Calculated properties

Formula	Symmetry	System	Functional	Distance from Se to Ga (the nearest Ga) [Å]	Stretching force constant between Se and Ga (the nearest Ga) [eV/Å²]	Distance from Se to Ga (the 2nd to 3rd nearest Ga) [Å]	Stretching force constant between Se and Ga (the 2nd to 3rd nearest Ga) [eV/Å²]
β-gallium sesquioxide	C2/m	Se substitutional on O, threefold (two octahedral Ga neighbors) O site, neutral	HSE06	2.27	11.1	2.35	8.4